{"formula": "As₅Ba₂P", "sg": "Cm", "xc": "TPSS", "directionally averaged hole effective mass (harmonic mean) [m0]": 0.471}